Simulation summary

At the r²SCAN level, B2C2La (P4/mbm, #127) shows a density of C p states at the Fermi level of 0.020 per eV per atom of any kind.
At the r2SCAN+rVV10 level, CsNaNi2F6 (Amm2) shows a density of 4.92 g/cm³, an energy above competing phases of 56 meV/atom and a cohesive energy of 4.27 eV/atom.
According to r2SCAN+rVV10, BiCl4Li (Cmmm, #65) has a magnetic moment of 0.0 μB per atom.
At the PBE level, K2S3Ti (Cmc21, #36) shows a magnetic moment of 0.0 μB per atom.
At the r2SCAN+rVV10 level, PtIn2Cl6 (Fm-3m) shows a volume of 25 Å³ per atom.
According to r²SCAN, CsP2Re2 (I4/mmm, #139) has a magnetic moment of 0.1 μB per atom.
At the r²SCAN level, OsRuV2 (Fm-3m, #225) shows a shear modulus of 117 GPa and a Young's modulus of 307 GPa.
According to PBE, NiPdPt (Imm2) has a volume of 14 Å³ per atom.
At the r²SCAN level, Cs2LiLaSb2 (Ibam) shows a volume of 43 Å³ per atom.
According to PBE, Sm2MgPdO6 (P21/c) (remark: 4f moments left out) has a magnetic moment of 0.0 μB per atom.
According to r²SCAN, Fe3Ta2V (P63/mmc, #194) has a density of 11.70 g/cm³, an energy above competing phases of -28 meV/atom, a cohesive energy of 5.90 eV/atom and a states at Fermi level of 0.57 per eV per atom.
According to r²SCAN, F6LiLuTl2 (Fm-3m, #225) has a formation energy of -3.1 eV per atom.